DFT results

HSE06 run on MnCoPtNi (Pmmm), -1.5% biaxial strain in the (001) plane finished: net magnetic moment μ = 1.9 Bohr magnetons per atom
AM05+U+SOC run on GdGaO3 (R3c) finished: net magnetic moment μ = 1.4 Bohr magnetons per atom